At the HISS level, an O vacancy with added H near the interface of orthorhombic Hf$_{0.5}$Zr$_{0.5}$O$_{2}$(100) on amorphous SiO$_{2}$ (in orthorhombic Hf$_{0.5}$Zr$_{0.5}$O$_{2}$, 5.9 Å from interface 1) (remark: one site in one model; the passivant doesn't stay bonded at the defect; a nearby site is lower; a lower state of another sort isn't counted; its depth differs with its charge; the same calculation in HSE06 missed its lab check) shows a position of the +3/+1 level above the valence-band top of orthorhombic Hf$_{0.5}$Zr$_{0.5}$O$_{2}$ of 2.95 eV.